DFT results

Within SevenNet-l3i5 (machine-learned potential), tetragonal tungstic oxide (#130) (under uniaxial strain of +3.6% in the [100] direction) is found to have an energy relative to the unstrained structure of 9.058 meV atom⁻¹ and a uniaxial tensile stress (negative in compression) of 6.230 GPa. orthorhombic CoC4N2H4Br2 (#65) was studied in r²SCAN (remark: doubtful: it includes the strain energy of another functional's geometry), where its E_form equals -0.22 eV/atom. trigonal NbZr2Hf3N6 (#156) was studied in GGA-PBEsol, where its E_form equals -1.75 eV/atom. trigonal Zn3Hg3S4Se2 (#156) (under uniaxial strain of -0.75% in the [11-20] direction) was studied in GGA-PBEsol, where its energy relative to the unstrained structure equals 0.257 meV atom⁻¹ and its uniaxial tensile stress (negative in compression) equals -0.399 GPa. Within GGA-PBEsol, trigonal Al2Mn3PdZr2 (#156) (treated as non-magnetic) is found to have a mean atomic volume of 15.3 Å³ per atom. Within MN15-L, hexagonal SnNi3 (under uniaxial strain of +2% in the [0001] direction) is found to have a mean density of states in a window of roughly ±0.2 eV centred on EF of 0.556 states/eV per atom. Within HSE, monoclinic Pb2BaCs2Te4 (#12) is found to have an a of 20.09 Å, a cell length b of 4.681 Å, a cell parameter along the c axis of 9.741 Å, a crystallographic density Dx of 5.421 g/cm^3, a nearest-neighbor distance averaged over all atoms of 3.238 Å and a β angle of the conventional unit cell of 117.4 degrees. tetragonal AgZrSi2 (#129) was studied in HSE, where its elastic constant C33 equals 179.3 GPa, its elastic constant C44 equals 84.51 GPa, its Poisson's ratio (Hill) equals 0.248, its longitudinal wave speed cL in a polycrystal equals 6.061 km s⁻¹, its isotropic aggregate VS equals 3.509 km s⁻¹ and its ΘD (elastic) equals 452.0 K.